First-principles data

When a neutral S vacancy defect (v<sub>S</sub>) (site 2 of 2) in orthorhombic BaCu<sub>2</sub>S<sub>2</sub> (supercell size: 40 atoms) is calculated with r²SCAN, the mean outward shift of the defect site's first shell of neighbours is -0.554 Å and the largest shift of a host atom is 2.420 Å.
When a (110)-oriented tetragonal Cr-Fe-Al compound CrFe<sub>2</sub>Al surface (space group P4/mmm) (film 5.9 angstroms in thickness) is calculated with GGA-PBEsol (remark: doubtful), the net magnetic moment is 0.12 μB per atom.
We ran PET-OMat-S (machine-learned potential) on a neutral Se-on-Pb antisite (site 5 of 5) in Mg2Pb5S5Se2 (space group Cm) (42-atom cell, from the pure elements) and found that its formation energy is 2.20 eV.
When a neutral B vacancy defect (v<sub>B</sub>) in tetragonal niobium iron boride (Nb<sub>2</sub>FeB<sub>2</sub>) (space group P4/mbm) (relative to the pure elements, supercell of 30 atoms) is calculated with r²SCAN, the formation energy is 2.96 eV.
We ran LDA+U on a neutral Bi vacancy defect (Va<sub>Bi</sub>) in α-PbBiVO<sub>5</sub> (supercell size: 32 atoms) and found that its net spin moment of the cell is 1.001 μB and its largest spin moment on one atom is 0.223 μB.
We ran r²SCAN on substitutional P on the S site (P<sub>S</sub>) (site 5 of 6) in rhombohedral magnesium cadmium zinc sulfide (Mg<sub>3</sub>CdZn<sub>2</sub>S<sub>6</sub>) (space group R3m) (1 out of 18) (remark: doubtful: the moment doesn't fit the electron count, so bands are partly filled on this k-mesh) and found that its net spin moment of the cell is 0.750 μB and its largest spin moment on one atom is 0.243 μB.
We ran BLYP on orthorhombic Cd<sub>4</sub>HgSSe<sub>4</sub> (space group Imm2) and found that its hole mass (harmonic mean over directions) is 0.129 m_e.
When cubic Pt-Ni-Al compound PtNiAl<sub>2</sub> (space group Fm-3m) is calculated with GGA-PBEsol, the density of states within about 0.2 eV of the Fermi level is 0.389 states/eV per atom, the mean Fermi velocity is 7.933 10⁵ m/s, the shear modulus (Hill average) is 47.93 GPa, the Young's modulus (Hill average) is 132.5 GPa, the elastic constant C11 is 206.2 GPa and the elastic constant C12 is 178.1 GPa.
When monoclinic Ga<sub>2</sub>Al<sub>6</sub>N<sub>4</sub>Sb<sub>3</sub>As (space group Cm) is calculated with GGA-PBEsol, the density is 4.573 g/cm³, the mean distance to the nearest neighbour is 2.136 Å, the lattice constant a is 12.88 Å, the lattice constant b is 8.199 Å, the lattice constant c is 6.251 Å and the β of the conventional cell is 118.6 °.
We ran HSE06 on monoclinic manganese rhodium selenide (Mn<sub>3</sub>Rh<sub>2</sub>Se<sub>8</sub>) (space group C2/m) (remark: not the ground state) and found that its calculated band gap is 0.00 eV.
When substitutional Ni on the Co site (Ni<sub>Co</sub>) (site 2 of 2) in tetragonal cobalt hafnium zirconium silicide (Co<sub>6</sub>HfZr<sub>2</sub>Si<sub>6</sub>) (space group I4/mmm) (Ni doping level: 16.7%) is calculated with LDA+SOC, the density of states within about 0.4 eV of the Fermi level is 0.633 states/eV per atom, the net spin moment of the cell is 0.101 μB, the largest spin moment on one atom is 0.064 μB and the largest orbital moment on one atom, in size is 0.005 μB.
When tetragonal Mn-Fe-Ni compound MnFe<sub>5</sub>Ni<sub>6</sub> (space group P4/mmm) is calculated with OFR2, the density of states within about 0.4 eV of the Fermi level is 0.736 states/eV per atom, the spin polarisation near the Fermi level is -42.67 % and the largest spin moment on one atom is 3.441 μB.
When substitutional Ag on the Nb site (Ag<sub>Nb</sub>) in cubic niobium monoxide (space group Pm-3m) (1 out of 12) is calculated with r²SCAN, the lattice constant a is 4.237 Å, the mean distance from the doped site to its 4 nearest neighbours is 2.255 Å and the change in volume per atom is 1.390 %.
We ran r²SCAN on a (100)-oriented orthorhombic copper germanium sulfide surface (space group Imm2) (film 9.4 angstroms in thickness) and found that its electron affinity is 4.89 eV.
When the (001) surface of Fe2Al3 (space group I4/mmm) (21.4 Å film) is calculated with GGA-PBEsol, the mean distance to the nearest neighbour is 2.419 Å, the distance between the film's outermost nuclei is 19.50 Å and the shortest distance between two atoms is 2.378 Å.
We ran GGA-PBEsol on substitutional Nb on the Si site (Nb<sub>Si</sub>) in trigonal magnesium orthosilicate (space group P-3m1) (1 out of 6) (remark: doubtful: the run may have ended in a false, metastable or unconverged electronic or spin state) and found that its substitution energy is 3.21 eV.
We ran GGA-PBEsol on substitutional Al on the Mn site (Al<sub>Mn</sub>) in triclinic MnBiAsO<sub>5</sub> (space group P-1) (1 out of 4) (remark: doubtful: it includes the strain energy of another functional's geometry) and found that its substitution energy is -1.90 eV.
We ran HSE06 on a (010)-oriented monoclinic cobalt(II) pyrophosphate surface (space group P2<sub>1</sub>/c) (film 14.5 angstroms in thickness) (remark: not the ground state) and found that its ionization potential is 7.76 eV.
We ran r2SCAN+D4 on a (110)-oriented orthorhombic InGaNAs surface (space group Pmc2<sub>1</sub>) (film 16.4 angstroms in thickness) and found that its electron affinity is 4.67 eV.
When substitutional Cu on the Pd site (Cu<sub>Pd</sub>) in a sheet of palladium tin selenide (PdSnSe<sub>4</sub>) (1 out of 6) is calculated with vdW-DF-C09 (remark: doubtful), the work function is 5.71 eV.
When monoclinic La8RuIrPt2 (space group #10) is calculated with r²SCAN, the lattice constant a is 6.768 Å, the lattice constant b is 8.649 Å and the lattice constant c is 6.928 Å.
When the (10-11) surface plane of trigonal sodium thorium arsenide (Na<sub>2</sub>ThAs<sub>2</sub>) (space group P-3m1) (film 6.9 angstroms in thickness) is calculated with GGA-PBEsol, the electron affinity is 2.64 eV.
When substitutional O on the N site (O<sub>N</sub>) (4-fold site) in monoclinic Li<sub>3</sub>H<sub>3</sub>N<sub>2</sub> (space group Pm) (1 out of 8) is calculated with HSE06, the calculated widest gap near the Fermi level is 1.964 eV and the calculated gap between filled and empty levels is 0.000 eV.
We ran PET-OMat-S (machine-learned potential) on orthorhombic zirconium palladium bismuth antimonide (Zr<sub>4</sub>Pd<sub>2</sub>Bi<sub>3</sub>Sb<sub>3</sub>) (space group Fmm2) and found that its formation energy is -0.44 eV per atom.
When a neutral Mg vacancy defect (v<sub>Mg</sub>) (site 2 of 3) in monoclinic Mg-Rh-Bi compound Mg<sub>5</sub>Rh<sub>6</sub>Bi (space group C2/m) (supercell size: 36 atoms) is calculated with HSE06, the density of states within about 0.4 eV of the Fermi level is 0.328 states/eV per atom.
When Fe substituting for In in CsCl-type RhIn (space group Pm-3m) (1 in 16) is calculated with r2SCAN+rVV10, the density of states within about 0.4 eV of the Fermi level is 0.485 states/eV per atom, the spin polarisation near the Fermi level is -6.94 %, the net spin moment of the cell is 4.421 μB and the largest spin moment on one atom is 3.494 μB.
When monoclinic Ir-Pt-Al compound IrPt<sub>2</sub>Al<sub>4</sub> (space group C2/m) is calculated with r²SCAN, the volume is 15.2 Å³ per atom.
When monoclinic BaSr<sub>5</sub>S<sub>3</sub>I<sub>6</sub> (space group Cm) is calculated with HSE06+D3, the density is 4.107 g/cm³, the mean distance to the nearest neighbour is 3.148 Å, the lattice constant a is 7.840 Å, the lattice constant b is 13.58 Å, the lattice constant c is 11.19 Å and the β of the conventional cell is 103.5 °.
We ran r²SCAN on neutral antisite Mo on the W sublattice (Mo<sub>W</sub>) (8-fold site) in monoclinic Ta-W-Mo compound Ta<sub>2</sub>W<sub>3</sub>Mo<sub>2</sub> (space group C2/m) (supercell size: 28 atoms) and found that its mean outward shift of the defect site's first shell of neighbours is -0.004 Å and its largest shift of a host atom is 0.008 Å.
When monoclinic magnesium cadmium sulfide (MgCdS<sub>2</sub>) (space group Cm) is calculated with GGA-PBEsol, the mean electron effective mass is 0.20 electron masses.
When Cu6TaVTe8 (space group P-4m2) is calculated with M08-SO, the calculated widest gap near the Fermi level is 3.199 eV and the calculated gap between filled and empty levels is 3.199 eV.
When a (010)-oriented monoclinic PtGeSb surface (space group P2<sub>1</sub>/c) (film 9.7 angstroms in thickness) is calculated with SG4, the calculated band gap is 0.00 eV.